Task: estimate the LDA result for Ba2CaMgCd2Bi2As2 in Cm (remark: doubtful: it includes the strain energy of another functional's geometry).
Answer: ΔE_f -0.8 eV atom⁻¹

Q: What does HSE06+D3 give for C8H8OSe2 in P-1?
A: The maximum first-shell C–neighbour separation r_max is 1.507 Å.

Q: What does RS-DDH give for Mg2PN3 in Cmc21 (+1.5% uniaxial strain along [001])?
A: The calculated E_g^dir is 6.492 eV and the median optical transition energy is 11.43 eV.

Q: What does PBEsol give for InAl7As7P in Cm (-3% (100) biaxial strain)?
A: The calculated energy gap is 0.9 eV.

Q: What does r2SCAN give for PuIn2 in Fd-3m?
A: The bulk modulus is 60 GPa.

Q: What does PBEsol give for PuIn3 in Pm-3m?
A: The DOS near E_F (about ±0.4 eV) is 1.568 states/eV per atom and the maximum spin magnetic moment on a single atom is 5.218 μ_B.

Q: What does PBEsol give for TiMoMn4 in F-43m (-0.8% (001) biaxial strain)?
A: The cell volume per atom is 12 Å^3/atom.

As measured, PbS (rocksalt, Fm-3m) has a smallest direct gap of 0.41 eV (300 K, direct).
Q: What does LDA give for lead sulfide in R3m?
A: The calculated E_g^dir is 1.469 eV.

Task: estimate the r2SCAN result for TaNbV2O6 in R3 (ferromagnetic).
Answer: net magnetization 0.4 μ_B/atom

Task: estimate the rVV10 result for C18H8N4O2 in C2/m (at 1 GPa).
Answer: calculated E_g^dir 1.403 eV

Task: estimate the LDA result for MgTaRu2 in Fm-3m.
Answer: reflectance (589 nm) 52.33 %, optical constant n at 589 nm 3.972, absorption index k at 589 nm 2.934, optical constant n at 193 nm 1.047 and absorption index k at 193 nm 2.617

Task: estimate the r2SCAN+rVV10 result for VMo2PtTe8 in P2/m.
Answer: net magnetization 0.2 μ_B/atom

Q: What does PBEsol+D3(BJ) give for CS14 in R-3m (at 4.5 GPa)?
A: The lowest zone-centre optic mode frequency (negative when imaginary) is 39.98 cm-1.

Task: estimate the PBEsol+D3 result for boron trichloride in P63/m (at 8 GPa).
Answer: elastic stiffness constant C33 82.21 GPa, elastic stiffness constant C44 15.35 GPa and Poisson's ratio (Hill) 0.294

Task: estimate the mBEEF result for Mg3HgTeSe3 in R3m.
Answer: cell volume per atom 29 Å^3/atom

When unstrained InSe (phase not stated) is measured, the band gap is 1.2 eV (direct, bulk).
Q: What does HSE06 give for InSe in I4/mmm (+1% biaxial strain in the (001) plane, other dimensions held) (remark: doubtful)?
A: The calculated energy gap is 0.3 eV.